[DFT (r2SCAN)] neptunium phosphide (NpP) in Fm-3m, #225: volume per atom = 23.2 A^3/atom